Calculated properties

Calculations on nickel substituting for boron in cubic BN (charge +1, spin 1, about Cs symmetry, nucleus: Ni with 4 N at 1.77 Å, part of the defect and with the most spin) with r2SCAN on HSE06 geometries (remark: transition-metal guests' couplings missed their lab check; much of the isotropic part may be the PAW potential's error; the orbital term is left out, and may be large) yield an isotropic ⁶¹Ni hyperfine interaction of 44.4 MHz.